Computed values

At the RPBE on rescaled r2SCAN geometries level, a free-standing (100) nanofilm (thickness 0.8 nm) of copper dialuminide (I4/mcm) (atomic layers: 8, termination: Al on both faces, as-cut spacing to next Al layer: 1.09 Å, adsorbate: ordered O on top face, coverage: 3.5 atoms/nm²) (remark: not checked against measurements; partly reconstructed from the ideal cut) shows an adsorption energy per O atom (against ½ O2, negative if bound, without zero-point energy) of -3.75 eV.